GaAlAs2 (P-4m2) with Si on 3.12% of the Ga sites (3.4×10²⁰ cm⁻³), ordered alloy, periodic array of neutral dopants, at the undoped r2SCAN lattice, no spin-orbit coupling by r²SCAN (remark: not checked against measurements) => conduction band edge shift ΔEc on doping (lowest split level) -0.148 eV, spectral weight of the lowest sublevel of the split CBM 35 %, shift with doping of the next-to-lowest level of the split conduction band minimum (CBM) -0.039 eV, spectral weight carried by the second-lowest level arising from the conduction-band-edge splitting 48 %, energy shift due to doping of the third-lowest-lying level of the split conduction band bottom 0.041 eV, w3 of the split conduction band minimum 11 %
germanium-doped cubic SrTiO3 (space group Pm-3m), 6.25% Ti-site substitution, 1.0×10²¹ cm⁻³, periodic array of neutral dopants, at the undoped r2SCAN lattice, no spin-orbit coupling by HSE06 on r²SCAN geometries (remark: not checked against measurements) => conduction band edge shift ΔEc on doping (lowest split level) 0.049 eV, spectral weight of the lowest sublevel of the split CBM 83 %, shift with doping of the next-to-lowest level of the split conduction band minimum (CBM) 0.303 eV, spectral weight carried by the second-lowest level arising from the conduction-band-edge splitting 12 %
4H-SiC (space group P6₃mc) in which Pb replaces 2.78% of the C atoms (1.3×10²¹ cm⁻³), periodic array of neutral dopants, site beside 4 Si (hexagonal), at the undoped r2SCAN lattice, site symmetry 3m, no spin-orbit coupling by HSE06 on r²SCAN geometries (remark: not checked against measurements; another form is close in energy, and other methods may prefer it) => conduction band edge shift ΔEc on doping (lowest split level) -0.091 eV, spectral weight of the lowest sublevel of the split CBM 76 %, shift with doping of the next-to-lowest level of the split conduction band minimum (CBM) 0.079 eV, spectral weight carried by the second-lowest level arising from the conduction-band-edge splitting 14 %
C-doped BAs (F-43m, 5.7×10²⁰ cm⁻³, 1.56% of B sites substituted), periodic array of neutral dopants, at the undoped r2SCAN lattice, no spin-orbit coupling by LAK on r²SCAN geometries (remark: not checked against measurements; its carriers are neither clearly free nor bound) => conduction band edge shift ΔEc on doping (lowest split level) -0.121 eV, spectral weight of the lowest sublevel of the split CBM 61 %, shift with doping of the next-to-lowest level of the split conduction band minimum (CBM) -0.004 eV, spectral weight carried by the second-lowest level arising from the conduction-band-edge splitting 29 %, energy shift due to doping of the third-lowest-lying level of the split conduction band bottom 0.483 eV, w3 of the split conduction band minimum 9 %